Q: What does DFT (HSE06) give for NaFeCr4S8 (space group #216) (start: HSE06)?
A: The E_g (HSE06 starting point for G₀W₀) is 1.55 eV.

Q: What does DFT (HSE06) give for SrGe2VO6 (space group C2/c) (start: HSE06)?
A: The E_g (HSE06 starting point for G₀W₀) is 1.69 eV.

Task: estimate the DFT (HSE06) result for Co2MnO3 (space group Imm2) (start: HSE06).
Answer: E_g (HSE06 starting point for G₀W₀) 1.77 eV

Task: estimate the DFT (HSE06) result for FeV(BO3)2 (space group #155).
Answer: E_g (HSE06 starting point for G₀W₀) 2.49 eV

Q: What does DFT (HSE06) give for HgNi3O4 (space group #194)?
A: The E_g (HSE06 starting point for G₀W₀) is 1.61 eV.